Simulation summary

r2SCAN meta-GGA predicts that β-titanium (pressure: 5 GPa) has a N(E) within ~0.2 eV of E$_{F}$ of 2.080 states/eV per atom and an average v$_{F}$ of 3.176 10⁵ m/s. DFT (PBE) gives Ti$_{2}$ZnCuO$_{6}$ [R3, rhombohedral] (remark: doubtful) a N(E) within ~0.2 eV of E$_{F}$ of 0.411 states/eV per atom and a largest single-site spin moment (m$_{max}$) of 0.591 μB. MS2 predicts that ZnPdSr$_{2}$Si$_{6}$ [Cm, monoclinic] (pressure: 5 GPa) has a N(E) within ~0.2 eV of E$_{F}$ of 0.211 states/eV per atom. DFT-LDA predicts that PtVTe$_{4}$ [P2/m, monoclinic] has a N(E) within ~0.2 eV of E$_{F}$ of 0.658 states/eV per atom, a spin polarization around the Fermi energy of 53.83 % and a largest single-site spin moment (m$_{max}$) of 1.617 μB.